Calculated properties

formula	case	method	remark	result
pristine (0001) facet of α-phase Al2O3	Si atom (bonded to N and 3 C) of intact adsorbed SiMe3(NMe2), coverage 0.73 × 10¹⁴ cm⁻²	PBEsol ΔSCF on r²SCAN+rVV10 geometries	its lab check passed, but had no case like this	core-level Si 2p3/2 binding energy (from the vacuum level of the adsorbate-free surface, calibrated to one measured line) 106.17 eV
reaction Al(N(CH3)2)(acac)* → Al(N(CH3)2)* + acac* on Al-terminated θ-CuAl2(001)	acac: acetylacetonate	r²SCAN+rVV10//rev-vdW-DF2	this method puts whole depositions too far uphill; the surface itself rearranges	reaction energy (each species adsorbed separately) 0.36 eV
HfO2, polar orthorhombic Pca21 structure, O sublattice 1.56% vacant with no charge compensation	stress-free Hf32O63 supercell, uniform polarization switching through the Pbcm phase, oxygen passing through the cation planes	DFT-LDA	the same calculation in r2SCAN+rVV10 missed its lab check; real films switch at far lower fields	intrinsic coercive field from the path's steepest slope (forward) 18.4 MV/cm; intrinsic coercive field from the path's steepest slope (backward) 18.5 MV/cm
isolated Re atom on a suspended pristine 1T-HfSe2 monolayer	at the saddle point for penetration through the sheet	r²SCAN+rVV10	-	distance from the sheet's mid-plane 0.49 Å; Bader charge of Re -0.09 e; Hirshfeld moment of Re 0.52 μB; net spin moment 1 μB; shortest Re-Se distance 2.48 Å; shortest Re-Hf distance 2.52 Å